Simulation summary

The band of the symmetric Mo-O stretch of O bonded to Mo (one mode per cell) at the reacting site after the step Ge-H* + MoO2Cl2 → Ge-MoO2Cl* + HCl on H-passivated Ge(100)-2×1 surface made up of H–Ge–Ge–H dimers (A_cell = 1.3 nm²) was studied in rev-vdW-DF2 (remark: not checked against measurements; the product may have lower forms), where its integrated IR absorption intensity per cell, polarised along the surface normal equals 58 km/mol.

Within PBE0-D3(BJ)/SMD//B3LYP-D4 with no outer waters, the 2H⁺/2e⁻ reduction of [As(HPO4)(OH)4]⁻ to [As(HPO4)(OH)2]⁻ and 2 H2O in water (ligand, in any protonation state: phosphate) (remark: the same calculation in ωB97M-V/SMD missed its lab check; the method's mean absolute error on like measurements is 0.38 V) is found to have a standard redox potential (vs. SHE) of 0.66 V.

gaseous InBr3 was studied in r2SCAN+rVV10, where its dimerisation energy per dimer formed, with bound dimers negative equals -1.27 eV.

Within DFT (r2SCAN), H trapped at a vacancy of Ru in ruthenium monosilicide (RuSi) in Pm-3m, no. 221 (H coordinated by 1 Ru and 4 Si) is found to have a net Bader charge of hydrogen of -0.29 e and a QTAIM atomic basin volume of H of 4.2 Å^3.

Within DFT (r2SCAN), an O atom (bonded to 3 In and 1 Ga; 2.95 Å from the defect) at interstitial H (charge +1; as a hydroxyl; nearest metals In at 2.6 Å, Ga at 2.6 Å, In at 2.7 Å, Ga at 2.8 Å and In at 2.8 Å) in amorphous mixed oxide of indium, gallium and zinc in the atomic proportions 2:1:1 (remark: not checked against measurements; a learned potential made the glass; without the cell's charged background, about 0.2 eV higher per unit of positive charge; with the core hole its sign may differ) is found to have an initial-state oxygen 1s core-electron binding energy minus its mean value in the film without defects of 0.68 eV and an initial-state oxygen 1s core-electron binding energy minus that of the same atom without the defect of 0.30 eV.

Al(CH3CH(CH2)CH3)(CH3) adsorbed on Al-terminated γ-TiAl(110) was studied in RPBE//rev-vdW-DF2 (remark: the same calculation in rev-vdW-DF2 missed its lab check; some starts fell apart, so it may be short-lived), where its E_f [reference phases: Al(s), CH4(g), H2(g)] equals 3.53 eV.

the reaction Ru(tmm)* + O* → Ru* + CH2C(CH2)CH2O* on Ru(10-15) (tmm: trimethylenemethane) was studied in RPBE//rev-vdW-DF2 (remark: this method puts whole depositions too far uphill), where its reaction energy with each species adsorbed separately equals 1.14 eV.

Within LC-ωPBE-D3(BJ)/SMD//B3LYP-D4, aqueous H2O2/H3O⁺ oxidation of the Ge-Si bond in the SiGe model cluster GeH2(SiH3)-SiH3 (+3 explicit H2O, [preassociated etchant] = 1 M, one-step oxidation) (remark: this method missed its lab check) is found to have a Gibbs free energy of the reactant complex relative to the separated reactants at 25 °C of 20.8 kJ/mol, a Gibbs energy of the transition state relative to the separated reactants (Ge-O forms, Si-O forms, Ge-Si breaks, O-O breaks and 2 H transfers, 25 °C) of 166.1 kJ/mol and a relative Gibbs energy of the post-reaction complex (25 °C, separated reactants as zero) of -403.6 kJ/mol.

Within a collision-limit estimate on ωB97M-V//PBE0-D3(BJ), the gas-phase reaction PbBr2 → PbBr + Br (remark: not checked against measurements; spin-orbit coupling is treated only roughly) is found to have a log10 of the upper limit to the high-pressure-limit rate constant (s⁻¹) at 200 °C of -13.4, a log10 of the upper limit to the high-pressure-limit rate constant (s⁻¹) at 300 °C of -8.4 and a log10 of the upper limit to the high-pressure-limit rate constant (s⁻¹) at 400 °C of -4.8.

Al-doped layered hexagonal Ga0.75Sc0.25N (16.7% of cation sites, layers held flat) (zero stress, one Ga28Sc12Al8N48 special quasirandom structure (SQS)) was studied in r2SCAN+rVV10, where its lattice parameter a equals 3.411 Å and its lattice constant c equals 4.491 Å.

A C atom (in C11H24N3Zr; bonded to 3 H and N; C-N 1.44 Å; one of 2 alike) of reacted ZrCp(NMe2)3 (turned into C11H24N3Zr (with H from the slab, on O)) on non-crystalline SiO2 carrying 4.1 OH per nm² of surface (θ = 0.69 nm⁻²) was studied in r2SCAN ΔSCF on r2SCAN+rVV10 geometries (remark: not checked against measurements; one small patch, and a learned potential made the glass; the surface is metastable, as it has a lower form; other products may be lower), where its XPS chemical shift of C 1s relative to carbon bonded to 3 H and N in gaseous cyclopentadienyl tris(dimethylamino)zirconium equals -0.56 eV, its initial-state part of the C 1s shift (relative to C bonded to 3 H and N in gaseous ZrCp(NMe2)3) equals -0.05 eV and its final-state (screening) part of the C 1s shift (relative to C bonded to 3 H and N in gaseous ZrCp(NMe2)3) equals -0.51 eV.

Within PBE0-D3(BJ), the gas-phase reaction TiI(OMe)3 → Ti(OMe)3 + I is found to have a reactant Ti-I distance to the leaving group of 2.623 Å, a summed Wiberg-Mayer bond order to the departing ligand of 0.87, a relaxed force constant of the bond that breaks of 140 N/m, a Bader fragment charge of the leaving ligand before dissociation of -0.59 e and an electronic dissociation energy to unrelaxed fragments of 354 kJ/mol.

Within DFT-LDA, wurtzite GaN with Ca on 8.33% of the cation sites and Zr on 8.33% of the cation sites ((0001) film at +2% biaxial strain, one quasi-random Ga40Ca4Zr4N48 cell) (remark: not checked against measurements) is found to have a kt² of 7.5 %.

atomic Mo adsorbed on Mo(321) precovered with 5.4 F per nm² (1.11 nm² cell) was studied in rev-vdW-DF2 (remark: this method missed its lab check on clean surfaces), where its formation energy with respect to Mo(s) equals 1.02 eV and its ΔΔE_ads vs. clean surface (positive = weaker binding) equals 0.49 eV.

Within PBEsol at r2SCAN's lattice, interstitial N (N_i) in hexagonal gallium(III) nitride (charge 0, Cs symmetry, local vibrational mode: the highest of 4, mainly a stretch of N-N) is found to have a vibrational frequency in the harmonic approximation of 1256 cm-1.

Within LAK on r2SCAN geometries, an O atom (bonded to 1 In and 2 Ga; 2.99 Å from the defect) at interstitial H (charge -1; as H on metal; nearest metals Zn at 1.8 Å, In at 1.9 Å, Ga at 2.7 Å, In at 3.2 Å and Ga at 3.2 Å) in amorphous mixed oxide of indium, gallium and zinc in the atomic proportions 1:3:2 (remark: such values missed their lab check; a learned potential made the glass; usually not the lowest form at this charge) is found to have a ¹⁷O quadrupole coupling constant (C_Q) of 5.16 MHz.